Relaxed structures from a DFT study of an O vacancy near the interface of amorphous HfO2 on amorphous SiO2 (model 2)

They can include metastable forms and reference structures, such as a clean host or a free molecule. Learned potentials proposed many of the starting structures, and made any amorphous part.

A reaction's end (H2Hf40O150Si35), relaxed in r2SCAN:
227
Lattice="11 0 0 0 11 0 0 0 24.807" pbc="T T T"
Hf 7.723 1.75 0.321
O 4.963 9.358 0.417
O 2.432 9.876 0.442
O 7.254 8.019 0.467
Hf 1.405 0.712 0.664
O 0.731 7.671 0.701
O 8.727 3.318 1.026
Hf 6.633 4.498 1.072
O 5.316 6.151 1.125
Hf 8.609 9.252 1.307
O 4.528 3.829 1.413
Hf 10.535 4.193 1.455
Hf 4.515 1.849 1.608
O 0.289 2.199 1.617
Hf 3.356 5.533 1.609
O 8.227 0.213 1.727
Hf 5.401 8.014 1.818
O 3.372 7.735 1.944
O 6.517 2.277 1.987
O 1.55 4.479 2.132
Hf 1.549 8.684 2.157
O 0.651 10.642 2.221
O 9.891 8.503 2.513
O 2.744 1.235 2.571
O 7.385 5.263 2.653
O 6.831 9.2 2.823
O 5.109 0.3 2.879
O 10.243 5.466 2.98
Hf 7.059 0.343 3.367
Hf 0.662 1.375 3.52
O 1.154 7.223 3.574
O 3.258 5.632 3.652
O 5.41 7.182 3.896
Hf 1.257 5.142 4.009
Hf 10.112 7.277 4.035
O 2.291 9.617 4.135
Hf 3.612 0.175 4.292
O 0.015 3.182 4.356
Hf 7.18 5.505 4.546
O 7.549 1.762 4.687
O 10.195 0.743 4.753
O 8.24 7.277 4.807
O 7.891 10.119 4.904
O 1.977 1.304 5.031
O 5.503 4.403 4.988
Hf 6.464 8.579 4.998
O 4.456 1.87 5.063
O 4.987 9.986 5.216
O 10.722 8.864 5.256
O 8.12 4.054 5.399
Hf 4.25 5.984 5.398
O 10.975 5.945 5.487
Hf 9.442 2.571 5.646
O 2.423 4.515 5.64
Hf 1.662 8.939 5.94
Hf 6.178 2.655 5.96
O 6.257 6.643 6.125
Hf 9.478 10.343 6.119
Hf 2.905 2.71 6.215
O 3.063 7.475 6.182
O 2.824 10.389 6.817
O 6.054 0.888 7.036
O 6.345 8.903 7.023
O 8.924 1.063 7.09
O 10.016 3.771 7.211
O 4.535 3.126 7.253
Hf 0.084 5.524 7.392
O 0.333 10.096 7.447
O 8.921 8.922 7.523
Hf 4.873 10.238 7.504
O 4.387 5.673 7.625
O 7.158 3.244 7.747
Hf 7.48 7.337 7.739
O 1.007 7.509 7.712
O 1.852 2.151 7.785
O 9.409 6.457 8.035
O 1.85 4.996 8.253
Hf 2.984 6.844 8.312
Hf 1.716 0.165 8.632
Hf 7.307 1.219 8.717
Hf 10.498 8.536 8.727
Hf 5.337 4.131 8.808
O 7.012 5.522 8.788
O 3.948 8.617 8.752
Hf 8.725 4.254 8.928
O 3.647 0.496 9.015
O 6.09 10.56 9.104
Hf 1.508 3.367 9.504
O 10.723 4.572 9.477
O 7.16 8.052 9.507
O 0.505 1.508 9.719
O 5.864 2.326 9.684
O 8.822 2.407 9.672
O 3.516 3.439 9.991
O 1.689 9.537 9.982
O 10.226 9.967 10.157
O 8.047 0.112 10.379
O 2.925 6.743 10.373
O 10.758 7.394 10.397
O 5.187 5.305 10.49
Hf 9.875 0.922 10.836
Hf 4.393 1.337 10.762
O 8.653 5.387 10.76
Hf 3.491 8.711 10.812
Hf 6.56 9.598 10.794
Hf 6.825 6.461 10.918
O 1.502 4.501 11.245
O 5.317 7.954 11.242
O 4.602 10.336 11.222
Hf 10.63 5.429 11.366
Hf 3.455 5.053 11.588
O 2.591 1.508 11.672
Hf 0.256 8.983 11.719
O 7.894 8.083 11.819
O 10.024 3.426 11.948
O 5.961 1.286 12.087
O 0.378 0.275 12.18
O 2.164 9.008 12.606
O 8.662 1.368 12.695
O 0.33 6.98 12.741
O 4.727 3.924 12.791
O 6.485 5.912 12.811
O 7.459 3.546 12.928
O 7.239 10.174 12.885
Si 7.114 0.813 13.032
Si 1.718 0.999 12.981
Si 8.948 2.987 13.046
O 9.807 9.329 13.04
Si 8.287 8.88 13.146
O 2.794 6.036 13.233
Si 6.159 4.452 13.361
H 3.959 2.574 13.589
O 0.509 4.817 13.831
Si 1.325 6.247 13.836
O 3.558 1.734 13.906
O 0.996 2.178 13.884
Si 2.231 9.921 14.026
O 9.63 3.145 14.511
O 7.889 8.189 14.525
O 6.868 1.173 14.582
Si 0.246 3.404 14.594
O 3.659 9.504 14.695
H 3.813 1.623 14.837
O 6.178 4.357 14.981
O 1.069 9.457 15.115
O 1.29 6.91 15.324
O 8.337 5.848 15.672
Si 8.463 7.469 15.849
O 5.964 10.026 15.819
Si 6.184 0.604 15.915
O 9.978 7.959 16.031
Si 0.577 8.196 16.039
Si 4.563 9.218 15.992
O 0.711 3.681 16.115
O 4.696 1.238 16.185
Si 7.15 4.841 16.168
O 4.994 7.68 16.201
O 7.763 3.573 16.955
O 7.504 7.864 17.104
O 7.07 1.046 17.182
O 2.736 2.512 17.194
O 6.21 5.604 17.234
O 3.793 9.69 17.331
Si 6.034 7.186 17.356
Si 1.364 3.297 17.525
Si 4.177 1.938 17.576
O 0.933 8.394 17.618
Si 6.958 2.52 17.865
O 5.379 2.94 17.976
O 0.236 2.458 18.354
O 1.825 4.515 18.51
O 4.007 0.869 18.765
O 5.437 7.503 18.794
Si 3.594 10.311 18.808
Si 0.826 9.117 19.082
O 2.063 10.135 19.219
O 7.588 2.401 19.313
O 10.527 10.075 19.252
O 9.671 4.246 19.597
Si 10.649 2.948 19.791
O 4.506 9.63 19.937
Si 2.056 4.412 20.128
Si 5.171 8.197 20.212
O 8.16 10.906 20.176
O 0.824 8.093 20.342
O 9.032 8.43 20.434
Si 8.203 1.484 20.474
O 3.531 3.877 20.515
O 7.863 6.147 20.464
Si 9.46 9.97 20.464
O 9.795 1.826 20.561
O 0.938 3.364 20.688
Si 9.089 5.141 20.82
O 1.853 5.831 20.817
O 6.542 8.437 20.999
O 4.257 7.238 21.122
Si 7.899 7.607 21.195
O 10.292 6.079 21.288
Si 0.706 6.83 21.352
O 5.964 4.112 21.611
O 7.355 1.881 21.783
Si 4.384 3.936 21.891
O 10.029 10.305 21.936
O 8.566 4.182 22.018
Si 7.199 3.393 22.373
O 4.22 2.454 22.593
O 3.933 5.25 22.748
Si 4.299 6.857 22.701
O 8.221 7.503 22.784
O 0.908 7.129 22.92
O 3.883 10.727 23.189
O 5.782 6.979 23.298
O 3.469 8.064 23.443
Si 9.976 10.786 23.476
Si 4.237 1.241 23.652
O 8.828 0.886 23.779
O 0.394 0.459 23.85
O 6.874 3.237 23.952
Si 7.24 7.002 23.974
Si 3.686 9.459 24.258
Si 0.952 6.492 24.429
O 9.633 9.573 24.501
O 7.644 5.596 24.574
O 5.527 1.183 24.672
O 10.866 5.295 24.689
O 2.408 5.855 24.741
O 3.119 1.659 24.799

A reaction's end (H2Hf40O150Si35), relaxed in r2SCAN:
227
Lattice="11 0 0 0 11 0 0 0 24.807" pbc="T T T"
O 3.119 1.669 0.008
Hf 7.73 1.771 0.319
O 4.969 9.369 0.428
O 7.253 8.013 0.492
O 2.437 9.895 0.458
Hf 1.401 0.728 0.676
O 0.753 7.686 0.691
O 8.721 3.338 1.049
Hf 6.637 4.501 1.103
O 5.321 6.161 1.16
Hf 8.609 9.268 1.305
O 4.532 3.84 1.447
Hf 10.531 4.207 1.511
Hf 4.516 1.861 1.622
O 0.291 2.216 1.634
O 8.235 0.231 1.722
Hf 3.368 5.545 1.658
Hf 5.407 8.032 1.837
O 6.521 2.293 1.995
O 3.377 7.757 1.964
O 1.551 4.498 2.178
Hf 1.552 8.703 2.162
O 0.654 10.663 2.235
O 9.902 8.527 2.508
O 2.745 1.254 2.586
O 7.395 5.296 2.662
O 6.844 9.229 2.829
O 5.115 0.319 2.892
O 10.236 5.5 3.022
Hf 7.071 0.379 3.365
Hf 0.676 1.401 3.536
O 1.156 7.253 3.572
O 3.257 5.669 3.695
O 5.417 7.225 3.913
Hf 1.256 5.179 4.046
Hf 10.126 7.325 4.054
O 2.292 9.658 4.166
Hf 3.619 0.211 4.31
O 0.014 3.216 4.36
Hf 7.192 5.55 4.554
O 7.566 1.8 4.681
O 10.209 0.783 4.772
O 8.252 7.323 4.826
O 7.901 10.161 4.913
O 4.469 1.921 5.05
O 5.51 4.458 4.978
Hf 6.473 8.622 5.009
O 1.987 1.349 5.052
O 4.992 10.025 5.236
O 10.735 8.912 5.276
O 8.11 4.087 5.413
Hf 4.263 6.038 5.432
O 10.992 6.01 5.519
Hf 9.448 2.615 5.656
O 2.408 4.56 5.686
Hf 6.192 2.713 5.949
Hf 1.669 8.997 5.984
O 6.276 6.678 6.134
Hf 9.485 10.391 6.132
Hf 2.928 2.757 6.225
O 3.076 7.537 6.214
O 2.835 10.457 6.856
O 6.043 0.948 7.029
O 6.346 8.93 7.029
O 8.921 1.112 7.095
O 4.567 3.205 7.228
O 10.018 3.837 7.213
Hf 0.116 5.577 7.427
O 8.921 8.985 7.537
O 0.348 10.131 7.486
Hf 4.893 10.288 7.516
O 4.41 5.749 7.631
Hf 7.505 7.379 7.742
O 1.03 7.585 7.748
O 1.918 2.226 7.828
O 7.16 3.279 7.756
O 9.458 6.549 8.074
O 1.863 5.101 8.304
Hf 2.998 6.9 8.353
Hf 1.754 0.232 8.655
Hf 7.295 1.27 8.704
Hf 10.487 8.581 8.743
Hf 5.351 4.211 8.795
O 7.076 5.572 8.781
O 3.968 8.7 8.789
Hf 8.748 4.292 8.935
O 3.68 0.592 9.084
O 6.164 10.568 9.057
O 10.736 4.589 9.494
O 7.206 8.086 9.52
O 0.369 1.518 9.564
Hf 1.532 3.387 9.556
O 5.847 2.361 9.718
O 8.777 2.457 9.68
O 3.589 3.688 9.879
O 1.749 9.664 10.086
O 10.253 9.996 10.2
O 8.071 0.164 10.365
O 5.234 5.459 10.438
O 2.962 6.868 10.417
O 10.815 7.427 10.425
Hf 9.858 1.016 10.799
O 8.692 5.39 10.802
Hf 3.564 8.816 10.832
Hf 6.621 9.643 10.77
Hf 4.407 1.483 10.851
Hf 6.889 6.504 10.948
O 2.3 2.07 11.116
O 1.532 4.659 11.219
O 4.693 10.442 11.157
O 5.383 8.041 11.3
Hf 10.677 5.506 11.377
Hf 3.525 5.126 11.54
Hf 0.313 9.039 11.729
O 8.01 8.072 11.836
O 10.076 3.293 11.893
O 6.01 1.325 12.143
O 0.505 0.471 12.182
Si 1.727 1.478 12.526
O 4.786 3.852 12.592
O 8.681 1.329 12.719
O 2.148 9.209 12.712
O 6.473 5.877 12.8
O 0.438 7.11 12.768
O 3.29 0.987 12.902
O 7.269 10.14 12.877
Si 9.006 2.934 13.039
O 7.542 3.561 13.04
O 9.862 9.456 13.033
Si 7.146 0.774 13.057
Si 8.373 8.894 13.155
Si 6.141 4.399 13.315
O 2.833 5.985 13.262
O 1.329 2.482 13.737
O 0.364 4.928 13.68
H 3.639 1.103 13.795
Si 1.367 6.254 13.825
Si 2.213 9.616 14.311
O 9.78 3.025 14.468
Si 0.326 3.508 14.487
O 8.04 8.162 14.54
H 2.172 0.042 14.596
O 6.904 1.032 14.622
O 3.603 8.932 14.753
O 5.991 4.33 14.937
O 0.951 9.161 15.235
O 1.363 6.691 15.398
O 8.209 5.682 15.554
O 5.885 9.819 15.703
Si 6.065 0.405 15.833
Si 8.454 7.274 15.824
O 4.558 1.054 15.911
O 0.802 3.841 15.983
Si 4.587 8.894 16.014
Si 7.05 4.668 16.105
O 9.996 7.554 16.121
Si 0.559 7.889 16.165
O 5.084 7.399 16.286
O 7.649 3.304 16.741
O 2.603 2.36 17.01
O 7.553 7.681 17.116
O 6.845 0.813 17.184
Si 4.059 1.775 17.304
O 3.795 9.428 17.309
Si 1.367 3.316 17.394
O 6.306 5.386 17.352
Si 6.122 6.972 17.46
Si 6.804 2.348 17.732
O 5.233 2.809 17.721
O 0.895 8.153 17.732
O 0.133 2.579 18.162
O 1.944 4.448 18.415
O 3.947 0.732 18.527
Si 3.588 10.18 18.721
O 5.534 7.377 18.878
Si 0.81 9.019 19.12
O 7.414 2.331 19.199
O 2.065 10.018 19.16
O 10.533 10.015 19.24
O 9.59 4.302 19.518
Si 10.571 2.999 19.631
O 4.535 9.583 19.868
Si 2.059 4.364 20.047
O 8.145 10.884 20.11
Si 5.194 8.167 20.233
Si 8.132 1.474 20.355
O 9.718 1.851 20.354
O 0.815 8.089 20.442
O 0.881 3.344 20.53
O 3.504 3.83 20.526
O 7.838 6.176 20.494
O 9.034 8.438 20.49
Si 9.455 9.979 20.451
O 1.823 5.789 20.718
Si 9.057 5.149 20.799
O 4.242 7.252 21.148
O 6.534 8.459 21.057
Si 7.892 7.625 21.241
O 10.283 6.04 21.294
Si 0.71 6.764 21.361
O 5.943 4.107 21.607
O 7.346 1.875 21.703
Si 4.364 3.93 21.895
O 10.02 10.386 21.907
O 8.553 4.159 21.975
Si 7.188 3.37 22.338
O 4.214 2.454 22.609
O 3.905 5.251 22.739
Si 4.285 6.857 22.723
O 8.217 7.501 22.824
O 0.954 7.024 22.924
O 3.884 10.731 23.203
O 5.769 6.963 23.322
O 3.462 8.066 23.472
Si 9.966 10.823 23.462
Si 4.236 1.245 23.669
O 8.834 0.938 23.763
O 0.392 0.467 23.861
O 6.889 3.22 23.922
Si 7.227 6.993 24.002
Si 3.688 9.467 24.276
Si 0.975 6.468 24.46
O 9.599 9.605 24.476
O 7.634 5.583 24.587
O 5.527 1.192 24.688
O 10.874 5.292 24.741
O 2.428 5.838 24.785

A reaction's end (H2Hf40O150Si35), relaxed in r2SCAN:
227
Lattice="11 0 0 0 11 0 0 0 24.807" pbc="T T T"
O 3.145 1.667 0.004
Hf 7.747 1.76 0.322
O 4.989 9.366 0.417
O 2.458 9.885 0.444
O 7.278 8.032 0.468
Hf 1.429 0.717 0.664
O 0.756 7.684 0.7
O 8.749 3.33 1.029
Hf 6.663 4.512 1.069
O 5.345 6.161 1.126
Hf 8.64 9.261 1.299
O 4.564 3.837 1.418
Hf 10.563 4.195 1.463
Hf 4.543 1.856 1.618
O 0.315 2.2 1.62
Hf 3.388 5.54 1.615
O 8.258 0.219 1.724
Hf 5.43 8.024 1.819
O 3.401 7.745 1.948
O 6.547 2.272 1.999
O 1.582 4.48 2.136
Hf 1.58 8.689 2.158
O 0.681 10.646 2.224
O 9.914 8.51 2.513
O 2.773 1.24 2.578
O 7.412 5.268 2.657
O 6.862 9.207 2.824
O 5.136 0.297 2.88
O 10.27 5.468 2.986
Hf 7.088 0.35 3.363
Hf 0.696 1.376 3.523
O 1.181 7.223 3.562
O 3.289 5.642 3.657
O 5.442 7.188 3.897
Hf 1.289 5.146 4.009
Hf 10.144 7.285 4.033
O 2.322 9.618 4.15
Hf 3.645 0.175 4.296
O 0.047 3.183 4.356
Hf 7.21 5.507 4.55
O 7.575 1.763 4.692
O 10.228 0.744 4.755
O 8.273 7.278 4.813
O 7.926 10.122 4.904
O 2.009 1.299 5.036
O 5.532 4.407 4.998
Hf 6.498 8.583 4.996
O 4.488 1.875 5.062
O 5.021 9.989 5.223
O 10.761 8.866 5.26
O 8.149 4.054 5.407
Hf 4.279 5.99 5.407
O 0.011 5.955 5.485
Hf 9.476 2.572 5.648
O 2.454 4.514 5.637
Hf 6.207 2.657 5.961
Hf 1.697 8.95 5.96
O 6.285 6.646 6.126
Hf 9.511 10.343 6.119
Hf 2.933 2.709 6.214
O 3.095 7.482 6.194
O 2.869 10.396 6.845
O 6.079 0.893 7.046
O 6.383 8.906 7.022
O 8.955 1.062 7.087
O 10.062 3.772 7.205
O 4.558 3.117 7.267
Hf 0.121 5.534 7.387
O 8.962 8.916 7.526
O 0.37 10.099 7.457
Hf 4.918 10.234 7.515
O 4.421 5.671 7.631
Hf 7.514 7.333 7.738
O 1.04 7.512 7.726
O 1.863 2.144 7.772
O 7.183 3.244 7.752
O 9.429 6.435 8.027
O 1.893 5.001 8.236
Hf 3.025 6.844 8.331
Hf 1.771 0.169 8.65
Hf 7.336 1.222 8.722
Hf 10.535 8.552 8.736
Hf 5.376 4.118 8.814
O 7.043 5.517 8.789
O 3.99 8.621 8.767
Hf 8.762 4.267 8.918
O 3.669 0.516 9.09
O 6.139 10.551 9.102
Hf 1.544 3.384 9.478
O 10.761 4.581 9.471
O 7.197 8.045 9.505
O 8.889 2.399 9.636
O 5.92 2.332 9.724
O 0.619 1.513 9.794
O 3.532 3.381 10.03
O 1.722 9.526 10.001
O 10.27 9.981 10.172
O 8.085 0.124 10.381
O 2.959 6.744 10.385
O 10.781 7.386 10.398
O 5.201 5.309 10.47
Hf 9.897 0.958 10.832
Hf 4.447 1.358 10.846
O 8.69 5.356 10.761
Hf 3.537 8.707 10.824
Hf 6.607 9.587 10.796
Hf 6.857 6.446 10.919
O 1.533 4.481 11.24
O 4.665 10.327 11.226
O 5.363 7.944 11.252
Hf 10.67 5.396 11.377
Hf 3.504 5.007 11.613
Hf 0.287 8.945 11.713
O 7.952 8.061 11.81
O 10.068 3.361 11.92
O 2.808 1.448 12.011
O 6.005 1.262 12.144
O 0.381 0.316 12.221
O 2.175 9.026 12.621
O 8.71 1.341 12.689
O 4.79 3.9 12.737
O 0.376 6.956 12.735
O 6.539 5.882 12.798
O 7.295 10.143 12.882
Si 1.662 0.955 13.048
Si 9 2.957 13.048
O 7.517 3.526 12.952
Si 7.178 0.778 13.059
Si 8.338 8.848 13.146
O 9.86 9.302 13.052
O 2.834 6.012 13.24
Si 6.194 4.421 13.352
O 0.53 4.789 13.807
Si 1.362 6.21 13.833
O 1.198 2.216 13.981
Si 2.26 9.886 14.067
O 9.703 3.108 14.492
O 7.934 8.147 14.517
O 6.968 1.126 14.607
Si 0.302 3.389 14.635
O 3.687 9.411 14.673
O 6.186 4.366 14.973
O 1.095 9.421 15.165
O 1.332 6.872 15.325
O 8.366 5.805 15.676
Si 8.493 7.424 15.846
O 5.97 9.993 15.795
H 0.08 10.996 15.825
Si 6.158 0.581 15.88
O 4.665 1.224 16.019
O 10.011 7.906 16.03
Si 4.595 9.157 15.976
O 10.695 0.833 16.11
O 0.702 3.793 16.141
Si 0.606 8.129 16.064
Si 7.168 4.805 16.166
O 5.046 7.627 16.195
O 7.759 3.511 16.927
H 10.577 0.759 17.063
O 2.69 2.484 17.117
O 7.545 7.836 17.102
O 6.992 0.998 17.196
O 6.262 5.571 17.263
O 3.784 9.608 17.296
Si 4.149 1.908 17.41
Si 6.078 7.154 17.364
Si 1.366 3.303 17.512
O 0.939 8.345 17.644
Si 6.901 2.491 17.833
O 5.327 2.931 17.859
O 0.228 2.485 18.357
O 1.865 4.493 18.513
O 4.014 0.844 18.621
Si 3.605 10.297 18.745
O 5.479 7.5 18.796
Si 0.841 9.112 19.088
O 2.075 10.135 19.181
O 10.543 10.085 19.235
O 7.506 2.401 19.3
O 9.654 4.28 19.585
Si 10.634 2.986 19.785
O 4.519 9.643 19.892
Si 2.064 4.412 20.131
Si 5.19 8.219 20.197
O 8.166 10.922 20.156
Si 8.174 1.503 20.448
O 0.836 8.119 20.369
O 9.045 8.456 20.435
O 9.765 1.857 20.523
O 3.53 3.871 20.54
O 7.864 6.179 20.474
Si 9.471 9.996 20.452
O 0.918 3.391 20.693
Si 9.088 5.17 20.82
O 1.861 5.844 20.796
O 6.551 8.475 21
O 4.275 7.266 21.116
Si 7.907 7.641 21.197
O 10.3 6.098 21.287
Si 0.721 6.835 21.356
O 5.974 4.131 21.622
O 7.359 1.895 21.782
Si 4.394 3.952 21.903
O 10.047 10.343 21.919
O 8.573 4.2 22.014
Si 7.21 3.407 22.374
O 4.242 2.473 22.613
O 3.943 5.275 22.745
Si 4.319 6.879 22.693
O 8.235 7.535 22.784
O 0.933 7.12 22.923
O 3.909 10.741 23.194
O 5.8 6.995 23.294
O 3.487 8.079 23.442
Si 9.999 10.806 23.467
Si 4.262 1.254 23.661
O 0.421 0.469 23.848
O 8.855 0.908 23.778
O 6.896 3.248 23.956
Si 7.258 7.02 23.971
Si 3.712 9.471 24.259
Si 0.978 6.496 24.436
O 9.655 9.589 24.488
O 7.666 5.612 24.568
O 5.554 1.193 24.68
O 10.892 5.301 24.7
O 2.433 5.863 24.753

A reaction's end (H2Hf40O150Si35), relaxed in r2SCAN:
227
Lattice="11 0 0 0 11 0 0 0 24.807" pbc="T T T"
O 3.136 1.666 -0.002
Hf 7.747 1.769 0.308
O 4.987 9.369 0.432
O 7.271 8.008 0.498
O 2.453 9.893 0.457
Hf 1.419 0.729 0.673
O 0.768 7.684 0.692
O 8.74 3.332 1.044
Hf 6.653 4.495 1.105
O 5.337 6.157 1.164
Hf 8.628 9.267 1.305
O 4.544 3.837 1.445
Hf 10.547 4.208 1.505
Hf 4.532 1.858 1.613
O 0.31 2.219 1.632
O 8.251 0.23 1.717
Hf 3.382 5.544 1.655
Hf 5.424 8.029 1.838
O 6.538 2.295 1.984
O 3.393 7.754 1.964
O 1.566 4.501 2.177
Hf 1.568 8.704 2.16
O 0.669 10.665 2.232
O 9.922 8.529 2.509
O 2.762 1.252 2.58
O 7.411 5.296 2.659
O 6.859 9.231 2.831
O 5.134 0.326 2.893
O 10.255 5.502 3.02
Hf 7.089 0.381 3.361
Hf 0.691 1.402 3.532
O 1.176 7.256 3.579
O 3.274 5.665 3.695
O 5.431 7.227 3.916
Hf 1.272 5.179 4.047
Hf 10.142 7.322 4.052
O 2.306 9.659 4.156
Hf 3.632 0.214 4.306
O 0.03 3.218 4.359
Hf 7.21 5.558 4.55
O 7.586 1.804 4.676
O 10.226 0.784 4.773
O 8.268 7.331 4.818
O 7.917 10.165 4.913
O 2.002 1.357 5.046
O 5.531 4.465 4.98
Hf 6.489 8.627 5.01
O 4.481 1.923 5.05
O 5.004 10.024 5.232
O 10.748 8.911 5.275
O 8.145 4.097 5.388
Hf 4.279 6.043 5.427
O 0.011 6.012 5.524
Hf 9.467 2.622 5.653
O 2.422 4.562 5.69
Hf 6.208 2.715 5.939
Hf 1.686 8.99 5.97
O 6.298 6.687 6.136
Hf 9.504 10.386 6.127
Hf 2.942 2.759 6.229
O 3.092 7.537 6.212
O 2.843 10.452 6.832
O 6.067 0.944 7.013
O 6.362 8.941 7.033
O 8.942 1.107 7.097
O 4.586 3.211 7.224
O 10.038 3.839 7.213
Hf 0.141 5.573 7.434
O 8.937 8.987 7.542
O 0.363 10.132 7.485
Hf 4.894 10.293 7.505
O 4.426 5.759 7.627
O 7.194 3.289 7.725
Hf 7.521 7.391 7.745
O 1.923 2.226 7.825
O 1.051 7.583 7.757
O 9.479 6.55 8.078
O 1.888 5.093 8.316
Hf 3.012 6.907 8.36
Hf 1.75 0.229 8.642
Hf 7.334 1.261 8.669
Hf 5.375 4.239 8.774
O 7.093 5.578 8.776
Hf 10.503 8.573 8.755
O 3.969 8.709 8.797
Hf 8.769 4.297 8.933
O 3.703 0.597 9.002
O 6.14 10.601 9.07
O 10.756 4.588 9.501
O 7.194 8.098 9.52
O 0.403 1.528 9.588
Hf 1.56 3.379 9.573
O 5.896 2.384 9.668
O 8.794 2.457 9.664
O 3.629 3.655 9.878
O 1.759 9.689 10.093
O 10.258 9.997 10.194
O 8.069 0.159 10.348
O 5.241 5.468 10.433
O 2.963 6.869 10.421
O 10.824 7.439 10.442
Hf 4.442 1.5 10.716
Hf 9.855 1.01 10.793
O 8.703 5.413 10.796
Hf 6.599 9.653 10.771
Hf 3.547 8.82 10.851
Hf 6.898 6.514 10.951
O 2.393 2.024 11.149
O 1.556 4.642 11.222
O 4.643 10.469 11.168
O 5.372 8.059 11.306
Hf 10.69 5.496 11.391
Hf 3.539 5.125 11.555
O 7.985 8.098 11.839
Hf 0.308 9.062 11.758
O 10.053 3.335 11.889
O 5.953 1.348 12.125
O 0.444 0.463 12.153
Si 1.751 1.365 12.518
O 4.799 3.89 12.616
O 8.644 1.355 12.686
O 2.15 9.263 12.749
O 6.497 5.897 12.806
O 0.449 7.114 12.78
H 2.997 0.67 12.861
O 7.242 10.168 12.866
Si 7.106 0.807 13.034
Si 9.012 2.943 13.049
O 9.836 9.473 13.028
O 7.55 3.58 13.103
Si 8.346 8.919 13.159
Si 6.149 4.43 13.345
O 2.841 5.999 13.258
O 1.389 2.494 13.637
O 0.382 4.915 13.669
Si 1.374 6.246 13.834
O 9.838 2.976 14.45
Si 0.386 3.467 14.443
Si 2.231 9.582 14.372
O 6.867 1.059 14.6
O 8.036 8.189 14.551
O 3.583 8.81 14.791
O 2.233 0.118 14.876
H 3.068 0.591 14.999
O 5.973 4.375 14.965
O 0.902 9.087 15.157
O 1.365 6.645 15.417
O 8.202 5.696 15.545
O 5.858 9.828 15.654
Si 6.063 0.409 15.823
Si 8.455 7.284 15.826
O 0.874 3.786 15.941
O 4.57 1.074 15.972
Si 4.601 8.864 16.024
Si 7.06 4.677 16.116
O 9.997 7.529 16.131
Si 0.559 7.86 16.154
O 5.126 7.383 16.315
O 7.67 3.299 16.709
O 2.652 2.375 17.102
O 7.577 7.692 17.133
O 6.879 0.802 17.159
O 3.848 9.428 17.33
Si 4.1 1.785 17.381
Si 1.388 3.323 17.391
O 6.356 5.382 17.394
Si 6.16 6.968 17.493
Si 6.858 2.334 17.719
O 0.917 8.162 17.709
O 5.292 2.805 17.772
O 0.142 2.598 18.151
O 1.933 4.484 18.406
O 3.998 0.723 18.586
Si 3.617 10.172 18.742
O 5.567 7.374 18.906
Si 0.831 9.016 19.104
O 7.498 2.318 19.17
O 2.086 10.015 19.152
O 10.552 10.008 19.233
O 9.607 4.301 19.525
Si 10.596 3.003 19.629
O 4.541 9.565 19.902
Si 2.077 4.378 20.036
O 8.177 10.88 20.117
Si 5.215 8.158 20.259
Si 8.177 1.47 20.353
O 9.762 1.847 20.368
O 0.832 8.083 20.425
O 0.909 3.348 20.522
O 3.525 3.84 20.509
O 7.857 6.176 20.503
O 9.053 8.432 20.496
Si 9.484 9.97 20.452
O 1.848 5.793 20.731
Si 9.077 5.15 20.805
O 6.554 8.459 21.084
O 4.266 7.23 21.163
O 10.305 6.039 21.299
Si 7.913 7.623 21.254
Si 0.73 6.768 21.359
O 5.96 4.101 21.596
O 7.369 1.879 21.686
Si 4.38 3.923 21.883
O 10.053 10.373 21.908
O 8.571 4.161 21.981
Si 7.206 3.369 22.329
O 4.229 2.442 22.591
O 3.925 5.232 22.747
Si 4.305 6.839 22.738
O 8.241 7.495 22.836
O 0.97 7.037 22.923
O 3.9 10.722 23.201
O 5.79 6.945 23.334
O 3.487 8.055 23.481
Si 9.985 10.818 23.459
Si 4.252 1.239 23.659
O 8.847 0.929 23.752
O 0.407 0.47 23.862
O 6.905 3.216 23.913
Si 7.249 6.985 24.011
Si 3.707 9.461 24.277
Si 0.991 6.471 24.456
O 9.619 9.603 24.478
O 7.661 5.576 24.598
O 5.543 1.19 24.679
O 10.891 5.292 24.736
O 2.444 5.839 24.781
